Simulation summary

Calculations on a phosphorus dopant on a silicon site adjacent to an interstitial oxygen atom ($\mathrm{P_{Si}}$–$\mathrm{O_{i}}$) in 4H-SiC (4H polytype, charge 0, spin 1/2, on the hexagonal site of Si, about Cs symmetry, nucleus: Si with 4 C at 1.88 to 1.90 Å, 2.71 Å from the atom with the most spin, mean of 2 alike) with DD-PBE0 on HSE06 geometries (remark: this charge is never the stable one) yield a net spin on the atom (in its Voronoi cell) of 0.044 electrons. Calculations on Al on Si's site next to Pt on Si's site in diamond cubic Si in Fd-3m (charge 0, spin 1/2, about C1 symmetry, nucleus: Si with 4 Si at 2.35 to 2.36 Å, 3.78 Å from the atom with the most spin) with r2SCAN on HSE06 geometries yield a net spin on the atom (in its Voronoi cell) of 0.026 electrons.